Computed values

Compound; System; Functional; Remark; Core-level Ga 2p binding-energy shift (relative to its element's mean in the defect-free film) [eV]
non-crystalline InGaZnO₄ formed by cooling at 3 kelvin per picosecond; "Ga atom (with a share of the trapped electrons; neighbours O at 1.83, 1.83 and 1.91 Å; nearest metal Zn at 2.57 Å; 1.46 Å from the defect) at an O vacancy (charge 0; the missing O was bonded to 2 In, 1 Ga and 1 Zn; nearest metals Ga at 1.5 Å, Zn at 1.8 Å, In at 2.0 Å, In at 2.5 Å and Zn at 3.3 Å)"; r2SCAN ΔSCF; "not checked against measurements; a learned potential made the glass"; -0.34